Simulation summary

When orthorhombic MoO2 (molybdenum(IV) oxide) [Pbcn, No. 60] is calculated with DFT-r2SCAN, the width of the hyperbolic energy window is 0.20 eV, the CIELAB chroma is 5, the lightness in CIE L*a*b* colour space is 63, the color coordinate a* is -3, the color coordinate b* is -4 and the smallest principal plasma frequency ħω_p is 1.52 eV.
We ran DFT-r2SCAN on hexagonal BaSn4 [P6/mmm, No. 191] and found that its width of the hyperbolic energy window is 0.00 eV, its CIELAB chroma is 1, its lightness in CIE L*a*b* colour space is 86, its color coordinate a* is 0.00, its color coordinate b* is 1 and its smallest principal plasma frequency ħω_p is 1.90 eV.
When tetragonal SrCaInN [P4/nmm, No. 129] is calculated with r2SCAN+rVV10, the width of the hyperbolic energy window is 0.28 eV, the CIELAB chroma is 5, the lightness in CIE L*a*b* colour space is 79, the color coordinate a* is -5, the color coordinate b* is -1 and the smallest principal plasma frequency ħω_p is 0.70 eV.
When η-Cu2In [P6_3/mmc, No. 194] is calculated with r2SCAN+rVV10, the width of the hyperbolic energy window is 0.00 eV, the CIELAB chroma is 3, the lightness in CIE L*a*b* colour space is 86, the color coordinate a* is -3, the color coordinate b* is -1 and the smallest principal plasma frequency ħω_p is 6.80 eV.